SevenNet-0 (machine-learned potential) gives Ti4MnFe2Pd (P4/mmm, No. 123) a formation energy referenced to the P4/mmm phases of Ti4Mn3Pd and Ti4Fe3Pd of -20.58 meV per atom.